Calculations on S on C's site at the Si core of the basal 90° Shockley partial in SiC (P63mc, #186) (4H polytype, Burgers vector 1/3⟨1-100⟩, line along ⟨11-20⟩, glide plane (0001), core structure: glide set, with the double-period reconstruction, one defect per 12.3 Å of line) with HSE06 on r²SCAN geometries (remark: the same calculation in r2SCAN missed its lab check in Si) yield a dislocation binding energy for a Fermi level 0.6 eV above the valence band maximum, positive if attractive of 1.28 eV and a dislocation binding energy for a Fermi level 2.91 eV above the valence band maximum, positive if attractive of 1.59 eV. With harmonic transition-state theory on r²SCAN+rVV10//rev-vdW-DF2, we obtain for the reaction CH3C(C)CC(CH3)CHO* + O* → CH3C(C)CC(CH3)CO* + OH* on Ru(10-11) (remark: the same calculation in rev-vdW-DF2 missed its lab check on barriers; a lower path, on which other bonds change too, may exist) a common logarithm of the rate constant of the forward reaction in s⁻¹ per site, at 200 °C and unit coverages of -1.9, a common logarithm of the rate constant of the forward reaction in s⁻¹ per site, at 300 °C and unit coverages of 0.8, a common logarithm of the rate constant of the forward reaction in s⁻¹ per site, at 400 °C and unit coverages of 2.7 and a base-10 logarithm of the per-site reverse rate constant in s⁻¹ at 300 °C and unit coverages of 0.9. With BEEF-vdW on rescaled rev-vdW-DF2 geometries, we obtain for one Mg dopant at a first-layer Ti lattice site of the Ti(0001) slab (remark: the same calculation in rev-vdW-DF2 missed its lab check on pure metals; magnetic, but relaxed without spin; run without spin, though it may be magnetic; reference state: magnetic, but relaxed without spin) an energy of segregation from the corresponding site 4.5 Å deep to this site (negative if favorable) of -0.84 eV. Calculations on an O atom (bonded to 2 In and 1 Ga; 2.73 Å from the defect) at interstitial H (charge -1; as H on metal; nearest metals Zn at 1.7 Å, Ga at 1.8 Å, In at 2.6 Å, Ga at 3.2 Å and Zn at 3.2 Å) in amorphous 3:1:2 indium-gallium-zinc oxide with LAK on r²SCAN geometries (remark: such values missed their lab check; a learned potential made the glass; usually not the lowest form at this charge) yield a ¹⁷O QCC (C_Q) of 3.01 MHz. Calculations on Be replacing Hf in monoclinic HfO2 (N↑ − N↓ equivalent to 0 μB at q = 0 and 1 μB at q = -1, higher-lying local minimum at q = 0) with HISS (remark: it has rearranged away from the named sites; the same atoms are lower as another defect; a lower electronic state was found; one charge is never the lowest (negative U); the host also self-traps holes; from an extrapolated curve; such barriers missed their lab check, and real ones can be far lower) yield a Marcus activation energy for hole capture by the defect in charge state -1 of 0.33 eV. With ωB97M-V//ωB97X-D3(BJ), we obtain for the gas-phase dissociation Rh(allyl)2⁻ → Rh(allyl) + allyl⁻ (remark: not checked against measurements) an energy change on dissociation at 0 K of 3.48 eV. With r²SCAN + defect scattering theory, we obtain for Ta replacing Ni in NiAl (Pm-3m, #221) (remark: not checked against measurements) a Δρ0/c in the dilute limit of 21.1 μΩ cm per at.%. With DD-PBE0 on r²SCAN geometries, we obtain for an additional ruthenium atom in the amorphous Hf2Si2O5N2 matrix (charge q = +3, EF − E_VBM = Eg/2, mean of the per-cell minimum-energy sites) (remark: not checked against measurements; a learned potential made the glass) a solution energy referenced to the isolated Ru atom of -1.99 eV. Calculations on the reaction MoI2* → MoI* + I* on Mo(110) with harmonic transition-state theory on optB88-vdW//rev-vdW-DF2 (remark: the same calculation in rev-vdW-DF2 missed its lab check on barriers) yield a base-10 logarithm of the per-site reverse rate constant in s⁻¹ at 300 °C and unit coverages of 8.0. With ωB97M-V//ωB97X-D3(BJ), we obtain for the gas-phase dissociative electron attachment e⁻ + GeMeBr2 → GeMeBr⁻ + Br (remark: not checked against measurements) a thermodynamic energy threshold E_thr at 0 K of 0.85 eV. With PBE0-D3(BJ) on r²SCAN+rVV10 geometries, we obtain for the reaction B-O + NH3 → B-NH2 + H-O of one molecule with one B-O bond in BPSG (Si28B6P4O75 model, Si:B:P = 14:3:2) (lowest obtained in a survey of bonds of the same type) (remark: the same calculation in r2SCAN+rVV10 missed its lab check on reaction energies; the glass is a bond-switching model) a net reaction energy E_rxn (reference: molecule in vacuum and empty glass matrix, negative values favorable) of -0.75 eV. With HSE06 ΔSCF on r²SCAN+rVV10 geometries, we obtain for a Cl atom (bonded to Al, and to Al of the surface) of intact adsorbed AlMe2Cl on amorphous Al2O3 with 7.2 F per nm² (coverage 0.90 per nm²) (remark: not checked against measurements; one small patch, and a learned potential made the glass; the surface is metastable, as it has a lower form; a bond of the surface opens) a core-level Cl 2p3/2 binding-energy shift (relative to Cl bonded to Al in gaseous AlMe2Cl) of 0.53 eV. With ωB97M-V//ωB97X-D3(BJ), we obtain for the gas-phase protolysis MoCl4 + HI → MoCl3I + HCl a quantum tunnelling correction factor at 100 °C from the Eckart model for the highest transition state of 1, a quantum tunnelling correction factor at 200 °C from the Eckart model for the highest transition state of 1, a quantum tunnelling correction factor at 300 °C from the Eckart model for the highest transition state of 1 and a quantum tunnelling correction factor at 400 °C from the Eckart model for the highest transition state of 1. With ωB97M-V//ωB97X-D3(BJ), we obtain for the gas-phase dissociation Hdmpd⁺ → CH3CCHC(CH2)CH3 + CH3⁺ (parent molecule: 2,4-dimethyl-1,3-pentadiene) (remark: not checked against measurements) an energy change on dissociation at 0 K of 6.02 eV. With optB88-vdW//rev-vdW-DF2, we obtain for the reaction Ti(N(CH3)2)2Cl2* + Si* → Ti(N(CH3)2)2Cl* + SiCl* on Si-terminated C54-TiSi2(111) (remark: the same calculation in rev-vdW-DF2 missed its lab check; the surface itself rearranges; the barrier may be too low, as DFT didn't follow the whole path) a barrier height from the separately adsorbed reactants of 0.82 eV. Calculations on Re replacing Si in zinc blende SiGe (ordered alloy, q = -1) with r2SCAN (remark: such values missed their lab check; one k-point can split like atoms by about 0.3 eV) yield a Ge 2p binding-energy shift from the defect-free crystal in the initial-state approximation (average of 4 atoms 2.4 Å from the defect center) of -0.90 eV. With transition-state theory on HSE06-D3(BJ)//r²SCAN+rVV10, we obtain for the reaction Si-H* + MoO2Cl2 → Si-MoO2Cl* + HCl on Si(110), with one H on each top Si atom (1.25 nm² cell, gas at 10 Pa) (remark: r2SCAN+rVV10 missed its lab check on sticking probabilities; a higher saddle may lie on the way; a spin crossing wasn't calculated; from a constrained structure, not a true saddle; the product isn't quite the equation's; with estimated vibrations) a log10 of net reaction events per site per second at 150 °C, disregarding competing reactions of -3.9, a log10 of net reaction events per site per second at 250 °C, disregarding competing reactions of -3.3, a log10 of net reaction events per site per second at 350 °C, disregarding competing reactions of -2.8 and a log10 of net reaction events per site per second at 450 °C, disregarding competing reactions of -2.4. With HSE06 on r²SCAN+rVV10 geometries, we obtain for magnesium- and tantalum-codoped wurtzite AlN, with 16.7% and 8.33% of cation sites occupied, respectively (Al36Mg8Ta4N48 SQS (one configuration), (0001) film strained biaxially by -2%, homogeneous +P to -P or reverse switching through the layered hexagonal structure) a calculated energy gap (at the transition state) of 1.50 eV. With HSE06, we obtain for an O vacancy with added N near the interface of orthorhombic Hf0.5Zr0.5O2(100) on amorphous SiO2 (0.7 Å from interface 1, on the orthorhombic Hf0.5Zr0.5O2 side) (remark: one site in one model) a spin-only total magnetic moment of the supercell, charge state -1 of 0.00 μ_B, a nearest-neighbour distance of the N atom (N–Zr), q = -1 of 1.95 Å and a partial charge of the nitrogen atom from intrinsic atomic orbitals, charge state -1 of -0.86 e. With ωB97X-D3(BJ), we obtain for gaseous GeOF2⁺ (doublet, cation of: difluorooxogermanium) a harmonic vibrational wavenumber (mode 1 of 6, in increasing order) of 184 cm^-1, a harmonic vibrational wavenumber (mode 2 of 6, in increasing order) of 214 cm^-1, a harmonic vibrational wavenumber (mode 3 of 6, in increasing order) of 218 cm^-1, a harmonic vibrational wavenumber (mode 4 of 6, in increasing order) of 758 cm^-1, a harmonic vibrational wavenumber (mode 5 of 6, in increasing order) of 870 cm^-1 and a harmonic vibrational wavenumber (mode 6 of 6, in increasing order) of 894 cm^-1. With HSE06, we obtain for an O atom (bonded to 1 H at 0.99 Å, 1 Al at 1.83 Å and 1 Ga at 1.96 Å; bonded to the added H; at the interface) at an O vacancy with added 2 H (charge +4; 0.7 Å into the amorphous InGa3Zn2O8 from the interface) in a stack of a-Al2O3/a-InGa3Zn2O8 stack (remark: one small model of the interface; includes a wider rearrangement of the stack; the passivant doesn't stay bonded at the defect) a ground-state intrinsic atomic orbital charge q_IAO of O of -0.76 e. Calculations on the antipolar Pbca phase of ZrO2 with La and Nb substituted on 12.5% and 12.5% of the cation sites, respectively (zero stress, one Zr24La4Nb4O64 special quasirandom structure (SQS)) with LDA (remark: not checked against measurements; the polar phase is strongly distorted) yield an energy relative to the polar orthorhombic Pca2_1 phase of -0.9 meV per formula unit. Calculations on a C interstitial defect in β-Ga2O3 (charge +3, spin 1/2, about Cs symmetry, nucleus: Ga with 6 O at 1.87 to 2.16 Å, 2.56 Å from the atom with the most spin) with DD-PBE0 on HSE06 geometries (remark: this charge is never the stable one; the sign means little, as η is near 1) yield a ⁶⁹Ga quadrupolar coupling constant CQ of 22.2 MHz. With B2GP-PLYP-D3(BJ)//ωB97X-D3(BJ), we obtain for the capture of a free electron by vapor-phase Si5H12 with dissociation to Si(SiH3)3⁻ + SiH3 (remark: not checked against measurements) a thermodynamic energy threshold E_thr at 0 K of 0.74 eV.